Within HSE06 on r2SCAN geometries, an O atom (bonded to 2 In and 1 Ga; 3.84 Å from the defect) at interstitial H (charge -1; as H on metal; nearest metals Ga at 1.6 Å, Zn at 3.0 Å, In at 3.0 Å, Zn at 3.1 Å and Ga at 3.2 Å) in InGaZnO4 (amorphous, quench rate = 270 K/ps) (remark: such values missed their lab check; a learned potential made the glass; usually not the lowest form at this charge; includes a lasting rearrangement of the glass) is found to have an oxygen-17 quadrupolar coupling C_Q of 6.31 MHz.

Ga substituting for Zn at the 180° domain wall on (10-10) in wurtzite ZnO (the zigzag inversion boundary IDB*, charge +1, one defect per 101 Å² of wall, wall moving held flat) was studied in PBEsol on r2SCAN+rVV10 geometries (remark: not checked against measurements), where its activation energy for motion of an equal area of pristine domain wall equals 1.460 eV.